Computed values

Sm3Sc2Pt3 (P63/mcm), (11-22) surface | r2SCAN | surface energy 1.1 J/m²
BaSr2As2 (barium strontium arsenide) (P-3m1), (0001) surface plane | r2SCAN | surface energy 0.5 J/m²
AlCsAs2Se5 (101) (P1) | r2SCAN (remark: perhaps lowered by a distortion) | surface energy 0.2 J/m²
LaCuSb2 (P4/nmm), (101) surface | PBEsol | surface energy 0.8 J/m²